According to revPBE, the (11-20) As1 In3 Sb2 surface (P3m1) (thickness t = 6.8 Å) (remark: doubtful: it includes the strain energy of another functional's geometry) has a surface energy of 0.3 J/m².
At the PBE level, the (010) Pb2 S2 Se1 Sn1 surface (Cm) (thickness t = 8.5 Å) shows a surface energy of 0.2 J/m².
At the PBEsol level, the (110) surface plane of In2Si2O7 (indium disilicate) (C2/m) (thickness t = 15.7 Å) (remark: doubtful: it includes the strain energy of another functional's geometry) shows a surface energy of 1.0 J/m².
At the r2SCAN level, the (101) surface of MnSn2 (I4/mcm) (10.3 Å film) (remark: doubtful: it includes the strain energy of another functional's geometry) shows a surface energy of 0.6 J/m².
At the LDA level, the (110) Al1 Ru2 Ta1 surface (P4/mmm) (thickness t = 4.4 Å) (remark: doubtful: it includes the strain energy of another functional's geometry) shows a surface energy of 2.7 J/m².
At the PBE level, the (100) surface of matlockite-type SrFBr (P4/nmm) (10.4 Å film) shows a surface energy of 0.5 J/m².
According to PET-OMAD-S (machine-learned potential), the (100) Al2 Ru1 surface (I4/mmm) (thickness t = 12.5 Å) has a surface energy of 2.5 J/m².
At the PET-OMat-S (machine-learned potential) level, the (110) Al1 Si1 Y1 surface (Cmcm) (thickness t = 7.5 Å) shows a surface energy of 1.3 J/m².
According to MACE-MPA-0 (machine-learned potential), the (110) Hf1 N3 Ti2 surface (I4/mmm) (thickness t = 4.3 Å) has a surface energy of 1.4 J/m².
According to PBE, the (100) surface of PtPdSi2 (Pmn21) (5.3 Å film) has a surface energy of 1.3 J/m².
According to PET-OMAD-S (machine-learned potential), the (010) Al3 As2 Sb1 surface (Imm2) (thickness t = 6.3 Å) has a surface energy of 0.8 J/m².
At the PET-MAD-S 1.6 (machine-learned potential) level, the (100) Ag1 Li1 S1 surface (Cmcm) (thickness t = 6.8 Å) shows a surface energy of 0.4 J/m².
According to PBEsol, the (110) Al7 Cu1 surface (Pmmm) (thickness t = 4.6 Å) has a surface energy of 1.0 J/m².
At the PBE level, the (100) surface of ScAg2 (I4/mmm) (3.6 Å film) shows a surface energy of 1.3 J/m².
At the vdW-DF-C09 level, the (100) As4 Hf1 Zr1 surface (Pmn2_1) (thickness t = 7.3 Å) (remark: doubtful: it includes the strain energy of another functional's geometry) shows a surface energy of 1.6 J/m².
At the PBEsol level, the (11-20) As1 Au1 Ga1 P1 surface (R3m) (thickness t = 5.8 Å) (remark: doubtful: it includes the strain energy of another functional's geometry) shows a surface energy of 0.5 J/m².